Calculated properties

orthorhombic CoTaTe2 [Pmna, orthorhombic] by r²SCAN+rVV10 → formation energy -0.30 eV per atom
monoclinic Nb3Cu2Tl2 [P2/m, monoclinic] by DFT (r2SCAN) → formation energy 0.09 eV per atom
hexagonal TiTa2B6 [P6/mmm, hexagonal] by DFT (r2SCAN) → formation energy -0.85 eV per atom
orthorhombic Zr3SnO8 [Cmm2, orthorhombic] by DFT (r2SCAN) → formation energy -3.22 eV per atom
Mg3Co [P63cm] by DFT (r2SCAN) → formation energy 0.18 eV per atom
monoclinic Hg8ZnTe9 [C2, monoclinic] by r²SCAN+rVV10 → formation energy -0.18 eV per atom
LiBe2InTe4 [Pmn21] by hybrid DFT (HSE06) → formation energy -0.59 eV per atom
trigonal AcO [P-3m1, trigonal] by r²SCAN+rVV10 → formation energy -2.97 eV per atom
cubic Sc4SbAs3 [Pm-3m, cubic] by r²SCAN+rVV10 → formation energy -1.44 eV per atom
tetragonal SrBePF [P4/nmm, tetragonal] by hybrid DFT (HSE06) → formation energy -2.04 eV per atom
tetragonal CuZn2GaTe4 [I-42m, tetragonal] by r²SCAN+rVV10 → formation energy -0.42 eV per atom
Bi7Se11 [R-3m] by r²SCAN+rVV10 → formation energy -0.39 eV per atom
monoclinic Sc2Ge2O7 [C2/c, monoclinic] by DFT (r2SCAN) → formation energy -2.76 eV per atom
triclinic CaGe2O5 by DFT (r2SCAN) → formation energy -2.28 eV per atom
monoclinic Ba2Bi2O5 [P21/c, monoclinic] by hybrid DFT (HSE06) → formation energy -1.90 eV per atom
tetragonal Ag2PbMgSe4 [I-4, tetragonal] by HSEsol → formation energy -0.48 eV per atom